Simulation summary

The (100) surface of monoclinic Ta<sub>2</sub>W<sub>3</sub>Si<sub>10</sub> [C2/m] (12.5 Å thick) was studied in DFT-r2SCAN, where its work function equals 4.62 eV. Within DFT-r2SCAN, Cd incorporated on the B sublattice in tetragonal NaBTiO<sub>4</sub> [I-4] (1 in every 5 substituted) is found to have a calculated largest spacing between adjacent energy levels near the Fermi level of 4.444 eV and a calculated HOMO-LUMO energy gap ΔE<sub>HL</sub> of 0.000 eV. rhombohedral Ag<sub>2</sub>Cu<sub>4</sub>Al [R3m] was studied in EAM (force field), where its lowest zone-center optical phonon frequency (negative if imaginary) equals 37.40 cm-1. Within BLYP, the (100) surface of double perovskite Sr<sub>2</sub>FeReO<sub>6</sub> [I4/m] (11.0 Å thick) (remark: doubtful) is found to have a near-Fermi-level density of states (DOS, window half-width ≈ 0.2 eV) of 0.252 states/eV per atom, a spin polarization ratio near the Fermi energy of -94.18 % and a maximum local spin moment of 3.448 μB. Within r2SCAN+D3(BJ), orthorhombic Ca<sub>2</sub>CdO<sub>3</sub> [Immm] is found to have a volume of 13.3 Å³ per atom. The (111) surface of cubic Co<sub>3</sub>Ni [Pm-3m] (10.0 Å thick) was studied in DFT-PBEsol, where its work function equals 5.24 eV. Within DFT-PBEsol, Y incorporated on the Hf sublattice in scheelite-type HfGeO<sub>4</sub> (1 in every 4 substituted) is found to have a substitution energy E<sub>sub</sub> of 2.28 eV. orthorhombic Ba<sub>2</sub>Pd<sub>4</sub>As<sub>2</sub>BiSb [Cmcm] was studied in DFT-r2SCAN, where its volume equals 23.5 Å³ per atom. A thin (100)-oriented layer of GeTe (approx. thickness 12 Å, Cd instead of the outermost Ge) was studied in DFT-PBEsol, where its mean NN distance equals 2.880 Å, its thickness between the outermost atoms equals 9.309 Å and its first-neighbor distance from a substitutional site to the film's host atoms equals 2.878 Å. Within DFT-PBEsol, the (10-10) surface of Mg2SeTe [R-3m] (10.4 Å film) is found to have an EA of 3.95 eV. Within DFT-r2SCAN, tetragonal ZrTaC<sub>2</sub> [P4/nmm] is found to have a near-Fermi-level density of states (DOS, window half-width ≈ 0.2 eV) of 0.226 states/eV per atom. The (110) surface of cubic VCrIrSi [F-43m] (8.2 Å thick) was studied in PBEsol+DMFT, where its highest long-lived on-site d-electron moment in the paramagnetic (PM) phase equals 2.705 μB and its largest unscreened (instantaneous) d-shell local moment equals 3.191 μB.